DFT results

Ge(001) with an overlayer of GeO2, O atom (bonded to 2 Ge at 1.74 to 1.77 Å with an angle of 129°; 4.2 Å from the defect's centre; at the interface) at a Ge dangling bond (backed by three Ge) (charge -1; 1.1 Å into the Ge from the interface) in a stack | r2SCAN ΔSCF on HSE06 geometries (remark: atoms' shifts narrowly missed their lab check; one small model of the interface) | O 1s XPS peak shift toward higher binding energy from the average position inside the amorphous GeO2 before the defect is introduced -0.97 eV
HfO2 on SiO2/Si(110), O atom (bonded to 1 H at 0.97 Å and 3 Hf at 2.19 to 2.37 Å; bonded to the added H; 1.1 Å into the amorphous HfO2 from the SiO2/HfO2 interface nearest the channel's lower face) at interstitial H (charge +1; 1.2 Å into the amorphous HfO2 from the SiO2/HfO2 interface nearest the channel's lower face) in a stack | PBEsol ΔSCF on HSE06 geometries (remark: atoms' shifts narrowly missed their lab check; one small model of the interface; a final state kept from drawing electrons into an empty level; includes this model's interface dipole) | O 1s binding energy shift with respect to the average peak position within the amorphous SiO2 on top of the channel without the defect 0.95 eV | initial-state part of the O 1s shift relative to the mean line inside the amorphous SiO2 on the channel's upper face without the defect 1.19 eV | final-state part of the O 1s CLS referenced to the defect-free amorphous SiO2 mean line on the channel's upper face -0.24 eV
In-Ga-O in the amorphous phase (In:Ga at. ratio 3:1), O atom (neighbours Ga at 1.83 Å (which has 5 O), Ga at 1.99 Å (6 O), In at 2.14 Å (5 O), In at 2.36 Å (5 O); 2.85 Å from the defect) at an O vacancy (charge 0; the missing O was bonded to 4 In; nearest metals In at 1.7 Å, In at 2.3 Å, In at 2.6 Å, In at 2.7 Å and Ga at 2.9 Å) | r2SCAN ΔSCF (remark: not checked against measurements; a learned potential made the glass; it may ionize in a larger cell) | core-electron binding energy shift ΔCEBE of O 1s from the O mean in the defect-free film 0.40 eV
HfO2 on Si(001), O atom (bonded to 1 H at 0.96 Å and 2 Hf at 2.13 to 2.18 Å; bonded to the added H; 2.3 Å into the amorphous HfO2 from the interface) at an O vacancy with added H (charge +1; 1.7 Å into the amorphous HfO2 from the interface) in a stack | r2SCAN ΔSCF on HSE06 geometries (remark: atoms' shifts narrowly missed their lab check; one small model of the interface; atoms move off their sites; the passivant doesn't stay bonded at the defect) | O 1s XPS peak shift toward higher binding energy from the average position inside the amorphous HfO2 before the defect is introduced 1.83 eV
SiO2-covered GaN(1-100), O atom (bonded to 1 Si at 1.65 Å and 2 Ga at 1.91 to 2.19 Å; 4.8 Å from the defect's centre; 0.8 Å into the amorphous SiO2 from the interface) at an N vacancy (charge +3; 3.4 Å into the GaN from the interface) in a stack | HSE06 ΔSCF (remark: atoms' shifts narrowly missed their lab check; one small model of the interface; not converged with the cell's size) | O 1s XPS peak shift toward higher binding energy from the average position inside the amorphous SiO2 before the defect is introduced 0.72 eV
hexagonal lanthana, Hf–vacancy defect pair (Hf_La–V_O), charge +3, on the O site with 4 La at 2.37 to 2.45 Å, atom: O with 1 Hf at 2.15 Å and 4 La at 2.64 to 2.83 Å, 2.2 Å from the defect | PBEsol ΔSCF on r2SCAN geometries (remark: such values missed their lab check) | ΔEB(O 1s) relative to the same site in the perfect lattice 0.64 eV | O 1s core-level binding energy shift relative to the average over O sites in the perfect crystal 0.38 eV
non-crystalline InGaZnO4 carrying 6.9 OH per nm² of surface, O atom (in Cl2HOSi; bonded to H and Si; donating an H bond to O) of the adsorbed product of the step O-SiCl3* + H2O → O-SiCl2(OH)* + HCl (earlier: SiCl4 binds at O-H and loses Cl as HCl), coverage = 0.86/nm2 | r2SCAN ΔSCF on r2SCAN+rVV10 geometries (remark: not checked against measurements; one small patch, and a learned potential made the glass; the surface is metastable, as it has a lower form; the product may have lower forms) | ΔBE(O 1s) vs. gas-phase H2O (reference O bonded to 2 H) -3.05 eV | ΔBE_initial(O 1s) vs. O bonded to 2 H in H2O(g) -0.49 eV | electronic relaxation part of the oxygen 1s XPS shift, referenced to O attached to 2 H in H2O vapour -2.56 eV
orthorhombic-phase (100) Hf0.5Zr0.5O2 on top of a-Al2O3, O atom (bonded to 3 Al at 1.81 to 1.83 Å; 2.6 Å from the defect's centre; 2.3 Å into the amorphous Al2O3 from the interface) at an O vacancy (charge +2; at the interface) in a stack | PBEsol ΔSCF on HSE06 geometries (remark: atoms' shifts narrowly missed their lab check; one small model of the interface; the alloy is an ordered stand-in; includes this model's interface dipole) | O 1s core-level shift vs. the average line in pristine orthorhombic Hf0.5Zr0.5O2 1.30 eV | initial-state effect on the O 1s core-level shift relative to the mean O 1s line of defect-free orthorhombic Hf0.5Zr0.5O2 0.33 eV | O 1s core-level shift due to final-state effects, taking as reference the mean line inside the defect-free orthorhombic Hf0.5Zr0.5O2 film 0.97 eV
amorphous HfO2 on amorphous InGa3Zn2O8, O atom (bonded to 1 H at 1.00 Å, 1 Ga at 1.87 Å and 1 In at 2.13 Å; bonded to the added H; 2.5 Å into the amorphous InGa3Zn2O8 from the interface) at a Ga vacancy with added H (charge -2; 3.0 Å into the amorphous InGa3Zn2O8 from the interface) in a stack | PBEsol ΔSCF on HSE06 geometries (remark: atoms' shifts narrowly missed their lab check; one small model of the interface; includes a wider rearrangement of the stack; an unsure alignment) | O 1s core-level shift (CLS) referenced to the same atom in the defect-free cell 1.15 eV | initial-state contribution to the O 1s core-level shift relative to the same atom without the defect 0.65 eV | final-state (screening) contribution to the O 1s binding energy shift relative to the same atom in the defect-free structure 0.50 eV
Ga-Zn-O in the amorphous phase (Ga:Zn at. ratio 1:5), O atom (of a hydroxyl; neighbours Ga at 1.90 Å (which has 4 O), Zn at 2.08 Å (4 O), Zn at 2.26 Å (5 O); H at 1.012 Å; 1.01 Å from the defect) at interstitial H (charge +1; as a hydroxyl; nearest metals Ga at 2.4 Å, Zn at 2.4 Å, Zn at 2.5 Å, Ga at 2.6 Å and Zn at 2.7 Å) | r2SCAN ΔSCF (remark: a learned potential made the glass; without the cell's charged background, about 0.2 eV higher per unit of positive charge) | core-electron binding energy shift ΔCEBE of O 1s from the O mean in the defect-free film 1.49 eV
Ga-Zn-O in the amorphous phase (Ga:Zn at. ratio 5:1), O atom (neighbours Ga at 1.79 Å (which has 4 O), Ga at 1.91 Å (5 O), Ga at 2.01 Å (4 O); 2.52 Å from the defect) at interstitial H (charge -1; as H on metal; nearest metals Ga at 1.6 Å, Ga at 2.3 Å, Ga at 2.6 Å, Ga at 3.0 Å and Ga at 3.2 Å) | r2SCAN ΔSCF (remark: not checked against measurements; a learned potential made the glass; usually not the lowest form at this charge; without the cell's charged background, about 0.2 eV higher per unit of positive charge) | core-electron binding energy shift ΔCEBE of O 1s from the O mean in the defect-free film -0.45 eV
alpha-Al2O3 (R-3c), Hf on Al's site next to Zn on Al's site, charge 0, atom: O with 2 Al at 1.84 Å, 1 Hf at 2.05 Å and 1 Zn at 2.31 Å, 2.0 Å from the defect | HSE06 ΔSCF on r2SCAN geometries (remark: such values missed their lab check) | ΔEB(O 1s) relative to the perfect crystal -0.37 eV
zircon-type ZrSiO4, oxygen–zirconium divacancy (V_O–V_Zr), charge 0, atom: O with 1 O at 1.49 Å and 1 Si at 1.70 Å, 1.9 Å from the defect | r2SCAN ΔSCF (remark: such values missed their lab check; less sure, as charge may have moved towards the hole) | ΔEB(O 1s) relative to the perfect crystal 1.90 eV | screening contribution to the O 1s binding-energy shift with respect to the pristine crystal -0.11 eV
SiO2-on-Si3N4 structure, O atom (bonded to 3 Si at 1.78 to 1.92 Å; 4.4 Å from the defect's centre; 1.7 Å into the amorphous SiO2 from the interface) at an O vacancy (charge +2; 5.2 Å into the amorphous SiO2 from the interface) in a stack | HSE06 ΔSCF (remark: atoms' shifts narrowly missed their lab check; one small model of the interface; not converged with the cell's size) | O 1s core-level shift (CLS) referenced to the same atom in the defect-free cell 2.92 eV
m-HfO2(001) on a-SiO2, O atom (bonded to 1 H at 0.98 Å, 1 Si at 1.67 Å and 1 Hf at 2.39 Å; bonded to the added H; 0.8 Å into the amorphous SiO2 from the interface) at interstitial H (charge +1; 1.7 Å into the amorphous SiO2 from the interface) in a stack | PBEsol ΔSCF on HSE06 geometries (remark: atoms' shifts narrowly missed their lab check; one small model of the interface) | O 1s core-level shift (CLS) referenced to the same atom in the defect-free cell 2.96 eV | initial-state contribution to the O 1s core-level shift relative to the same atom without the defect 2.29 eV | final-state (screening) contribution to the O 1s binding energy shift relative to the same atom in the defect-free structure 0.67 eV
In-Zn-O in the amorphous phase (In:Zn at. ratio 1:2), O atom (of those within 4 Å) whose 1s level changes most at interstitial H (charge -1) | LAK ΔSCF on r2SCAN geometries (remark: not checked against measurements; a learned potential made the glass; without the cell's charged background, about 0.2 eV higher per unit of positive charge; some sites may ionize in a larger cell; some sites aren't minima in HSE06; some sites include a lasting rearrangement of the glass; most sites probably have a lower form) | O 1s ⟨ΔEb⟩ over 28 sites (zero at the mean O binding energy of the film without defects) -0.30 eV | O 1s core-level binding energy shift relative to the O average in the defect-free film (minimum over 28 sites) -1.08 eV | Eb(O 1s, highest of 28 sites) − Eb(O 1s, defect-free film mean) 0.48 eV | O 1s core-level shift (CLS) from the mean O 1s binding energy of the defect-free film, averaged over the 10 sites with 2 In and 2 Zn nearest neighbours -0.26 eV | avg. ΔBE(O 1s) (3 sites bonded to 3 In, vs. mean O BE of the defect-free film) -0.84 eV | O 1s core-level shift (CLS) from the mean O 1s binding energy of the defect-free film, averaged over the 8 sites with 1 In and 3 Zn nearest neighbours -0.18 eV